{"formula": "In3PAsBi", "sg": "Imm2", "xc": "optB88-vdW", "heat of formation [eV atom⁻¹]": -0.1}
{"formula": "AgNiP", "sg": "F-43m", "xc": "WC", "heat of formation [eV atom⁻¹]": 0.1}
{"formula": "Hf2Se5Te", "sg": "Pm", "xc": "rVV10", "heat of formation [eV atom⁻¹]": -0.9}
{"formula": "Co2Si2Zn", "sg": "P4/mbm", "xc": "GGA-PBEsol", "heat of formation [eV atom⁻¹]": -0.4}